Computed values

orthorhombic europium(III) bromide [Cmcm]; DFT (r2SCAN); mass density: 5.20 g/cc; decomposition energy ΔE<sub>d</sub> (compound minus competing phases): 28 meV per atom; crystal binding energy relative to isolated atoms: 3.38 eV/atom; density of states at the Fermi energy: 0.81 per eV per atom [observed: density = 5.4 g/cm³ (orthorhombic)]
rhombohedral AuRb<sub>3</sub>Te<sub>2</sub> [R-3c]; DFT (PBE); mass density: 4.11 g/cc; decomposition energy ΔE<sub>d</sub> (compound minus competing phases): -42 meV per atom; crystal binding energy relative to isolated atoms: 2.59 eV/atom
ScTiN2 [Fd-3m]; DFT (r2SCAN); mass density: 4.87 g/cc; decomposition energy ΔE<sub>d</sub> (compound minus competing phases): -2 meV per atom; crystal binding energy relative to isolated atoms: 6.64 eV/atom; density of states at the Fermi energy: 0.30 per eV per atom
GeRuO4 [I41md]; DFT (r2SCAN); mass density: 6.60 g/cc; crystal binding energy relative to isolated atoms: 5.09 eV/atom
rhombohedral ditantalum hydride [R3]; DFT (r2SCAN); mass density: 15.51 g/cc; decomposition energy ΔE<sub>d</sub> (compound minus competing phases): 57 meV per atom; crystal binding energy relative to isolated atoms: 6.21 eV/atom; density of states at the Fermi energy: 0.82 per eV per atom
monoclinic Zr<sub>2</sub>ThO<sub>6</sub> [C2/c]; DFT (r2SCAN); mass density: 7.11 g/cc; decomposition energy ΔE<sub>d</sub> (compound minus competing phases): 48 meV per atom; crystal binding energy relative to isolated atoms: 7.66 eV/atom
tetragonal Rh<sub>2</sub>CsP<sub>2</sub> [I4/mmm]; DFT (PBE); mass density: 5.86 g/cc; decomposition energy ΔE<sub>d</sub> (compound minus competing phases): -139 meV per atom; crystal binding energy relative to isolated atoms: 4.59 eV/atom; density of states at the Fermi energy: 0.30 per eV per atom
CoPSe [Pmn21]; r2SCAN+rVV10; mass density: 6.35 g/cc; crystal binding energy relative to isolated atoms: 4.23 eV/atom; density of states at the Fermi energy: 0.023 per eV per atom [observed: CoPSe (pyrite-type derivative, Pa-3): density = 6.29 g/cm³ (298 K, high-pressure modification, X-ray density)]